With r2SCANh, we obtain for BiLiNbTc in F-43m, No. 216 a net magnetization of 0.00 μB/atom.

With r²SCAN, we obtain for BaLaO13Si3Y3 in P6_3, No. 173 a net magnetization of 0.00 μB/atom.

With r²SCAN, we obtain for LaGdO3 in Pnma (remark: the magnetic order is undecided) a net magnetization of 0.00 μB/atom.

With HSEsol, we obtain for Ag3As6Ge2Sn3 in I-43m, No. 217 a net magnetization of 0.00 μB/atom.